## β-Si3N4 (space group P6_3/m), substitutional Ga on the Si site (GaSi), charge 0, spin 1/2, about Cs symmetry, nucleus: Si with 4 N at 1.68 to 1.76 Å, 3.48 Å from the atom with the most spin, mean of 2 alike
HSE06 results
remark: the isotropic part lacks core polarization
weakest principal silicon-29 hyperfine coupling: 3.92 MHz
²⁹Si principal hyperfine coupling constant (intermediate in magnitude): 4.97 MHz
²⁹Si HF tensor principal value Aii (largest in magnitude): 5.09 MHz

## diamond cubic Si (space group Fd-3m), Sb on Si's site next to interstitial N, charge +1, spin 1/2, about Cs symmetry, nucleus: Si with 3 Si at 2.34 to 2.36 Å and 1 Sb at 2.66 Å, 5.89 Å from the atom with the most spin
HSE06 results
remark: sensitive to the k-mesh; the isotropic part lacks core polarization
weakest principal silicon-29 hyperfine coupling: -64.0 MHz
²⁹Si principal hyperfine coupling constant (intermediate in magnitude): -64.7 MHz
²⁹Si HF tensor principal value Aii (largest in magnitude): -103 MHz

## 4H-SiC, As–vacancy defect pair (AsSi–VC), 4H polytype, charge +2, spin 1/2, on the hexagonal site of C and the hexagonal site of Si, about C3v symmetry, nucleus: Si with 4 C at 1.88 to 1.91 Å, 6.16 Å from the atom with the most spin, mean of 3 alike
HSE06 results
remark: the isotropic part lacks core polarization
weakest principal silicon-29 hyperfine coupling: -9.11 MHz
²⁹Si principal hyperfine coupling constant (intermediate in magnitude): -9.51 MHz
²⁹Si HF tensor principal value Aii (largest in magnitude): -12.3 MHz

## Si2N2O (space group Cmc21), Ti on Si's site, charge -1, spin 1/2, about C1 symmetry, nucleus: Si with 1 O at 1.63 Å and 3 N at 1.67 to 1.74 Å, 3.23 Å from the atom with the most spin
HSE06 results
remark: the isotropic part lacks core polarization
weakest principal silicon-29 hyperfine coupling: -29.5 MHz
²⁹Si principal hyperfine coupling constant (intermediate in magnitude): -29.9 MHz
²⁹Si HF tensor principal value Aii (largest in magnitude): -34.1 MHz

## α-quartz SiO2, As–vacancy defect pair (AsSi–VSi), charge 0, spin 1/2, about C1 symmetry, nucleus: Si with 4 O at 1.60 to 1.69 Å, 2.44 Å from the atom with the most spin
HSE06 results
remark: the isotropic part lacks core polarization
weakest principal silicon-29 hyperfine coupling: 8.31 MHz
²⁹Si principal hyperfine coupling constant (intermediate in magnitude): 9.52 MHz
²⁹Si HF tensor principal value Aii (largest in magnitude): 11.1 MHz